Computed values

## WMoSe4 (space group Pmmn), sheet, 1 layer
PET-OMat-S+D3(BJ) (machine-learned potential) results
cleavage energy Ecl: 0.55 J/m²